Calculated properties

Q: What does G₀W₀@r2SCAN (with r2SCAN's spin-orbit coupling added) give for HfTi$_{2}$O$_{6}$ [P4$_{2}$/mnm, #136]?
A: The calculated least direct gap by G0W0 with spin-orbit coupling is 3.94 eV and the calculated excess of the least direct gap over the band gap by G0W0 with spin-orbit coupling is 0.09 eV.

Q: What does G₀W₀@r2SCAN (with r2SCAN's spin-orbit coupling added) give for Ca$_{2}$Sb$_{2}$S$_{5}$ [P2$_{1}$/c, #14]?
A: The calculated least direct gap by G0W0 with spin-orbit coupling is 2.49 eV and the calculated excess of the least direct gap over the band gap by G0W0 with spin-orbit coupling is 0.00 eV.

Q: What does G₀W₀@r2SCAN (with r2SCAN's spin-orbit coupling added) give for InAl$_{2}$N$_{3}$ [Cmc2$_{1}$, #36]?
A: The calculated least direct gap by G0W0 with spin-orbit coupling is 3.91 eV and the calculated excess of the least direct gap over the band gap by G0W0 with spin-orbit coupling is 0.00 eV.

Task: estimate the G₀W₀@r2SCAN (with r2SCAN's spin-orbit coupling added) result for MgZn$_{2}$S$_{3}$ [Cmc2$_{1}$, #36].
Answer: calculated least direct gap by G0W0 with spin-orbit coupling 4.32 eV and calculated excess of the least direct gap over the band gap by G0W0 with spin-orbit coupling 0.00 eV

Q: What does G₀W₀@r2SCAN (with r2SCAN's spin-orbit coupling added) give for Cs$_{2}$GeCl$_{6}$ [Fm$\bar{3}$m, #225]?
A: The calculated least direct gap by G0W0 with spin-orbit coupling is 5.00 eV and the calculated excess of the least direct gap over the band gap by G0W0 with spin-orbit coupling is 0.00 eV.

Task: estimate the G₀W₀@r2SCAN (with r2SCAN's spin-orbit coupling added) result for ordered Hg$_{0.2}$Cd$_{0.8}$Te [I$\bar{4}$, #82].
Answer: calculated least direct gap by G0W0 with spin-orbit coupling 1.12 eV and calculated excess of the least direct gap over the band gap by G0W0 with spin-orbit coupling 0.00 eV

Q: What does G₀W₀@r2SCAN (with r2SCAN's spin-orbit coupling added) give for Ga$_{2}$TeSe$_{2}$ [Cc, #9]?
A: The calculated least direct gap by G0W0 with spin-orbit coupling is 1.53 eV and the calculated excess of the least direct gap over the band gap by G0W0 with spin-orbit coupling is 0.00 eV.

Q: What does G₀W₀@r2SCAN (with r2SCAN's spin-orbit coupling added) give for Ga$_{2}$AlN$_{3}$ [Cmc2$_{1}$, #36]?
A: The calculated least direct gap by G0W0 with spin-orbit coupling is 4.42 eV and the calculated excess of the least direct gap over the band gap by G0W0 with spin-orbit coupling is 0.00 eV.